Simulation summary

Compound	Case	Method	Remark	ΔEB(O 1s, initial state) with respect to the pristine-film O average [eV]	Change in the atom's initial-state O 1s binding energy on introducing the defect [eV]
InGaZnO4 (amorphous)	O atom (bonded to 2 In, 1 Ga and 1 Zn; 3.10 Å from the defect) at interstitial H (charge +1; as a hydroxyl; nearest metals Zn at 2.2 Å, Zn at 2.4 Å, In at 2.5 Å, Ga at 2.7 Å and Ga at 2.8 Å)	DFT (r2SCAN)	not checked against measurements; a learned potential made the glass; without the cell's charged background, about 0.2 eV higher per unit of positive charge; with the core hole its sign may differ	0.25	-0.19